Calculated properties

Q: What does DD-r²SCANH give for CuGaSiSe4 (space group I-4)?
A: The computed smallest direct gap is 2.779 eV.

Q: What does r²SCAN+D3(BJ) give for delafossite YCuO2 (space group No. 166) (+2% [11-20] uniaxial strain) (remark: without LO-TO splitting)?
A: The top optical phonon is 685 cm-1.

Task: estimate the PET-OMat-S (machine-learned potential) result for MgZn2P2 (space group No. 164).
Answer: shear modulus (Hill average) 35.96 GPa, Young's modulus (Hill average) 91.80 GPa, elastic constant C11 139.3 GPa, elastic constant C12 48.98 GPa, elastic constant C13 29.91 GPa and elastic constant C33 123.1 GPa

Q: What does DFT (LDA) give for LaScNi2Sn2 (space group No. 164) (at a pressure of 3 GPa)?
A: The volume is 19.2 Å³/atom.